Formula; Symmetry; Case; Method; Remark; Surface energy [J/m2]
CrAl12; Im-3; (001) surface, 7.5 Å film; HSE06; doubtful: it includes the strain energy of another functional's geometry; 0.98
rhombohedral Sc2AsTe; R-3m, #166; (10-10)-oriented surface, 11.3 Å thick film; r²SCAN; -; 1.34
tetragonal Sc5ZrRh4; P4/mmm, #123; (110)-oriented surface, 4.5 Å thick film; r²SCAN; -; 1.50
trigonal Zr8NO2; P-3m1, #164; (10-10)-oriented surface, 17.5 Å thick film; r²SCAN; -; 1.56
V2MoPd; P4/mmm; (110) surface, 4.3 Å film; r²SCAN; -; 2.22
hexagonal LaNiIn; P-62m, #189; (10-10)-oriented surface, 19.2 Å thick film; r²SCAN; -; 1.14
Fe6CoPd5; Immm; (001) surface, 11.2 Å film; r²SCAN; -; 1.84
orthorhombic Cd4ZnS4Se; Imm2, #44; (010)-oriented surface, 8.1 Å thick film; PBEsol; -; 0.40
tetragonal NbV2Mo; P4/mmm, #123; (110)-oriented surface, 6.5 Å thick film; PBEsol; -; 2.70
tetragonal Cu5Al2Si; I4/mmm, #139; (100)-oriented surface, 5.6 Å thick film; MACE-MPA-0 (machine-learned potential); -; 1.11
tetragonal La2Fe2O3S2; I4/mmm, #139; (100)-oriented surface, 3.9 Å thick film; SevenNet-0 (machine-learned potential); -; 0.65
NaCl-type gallium telluride; -; (110)-oriented surface, 10.2 Å thick film; HSE06; doubtful: it includes the strain energy of another functional's geometry; 0.39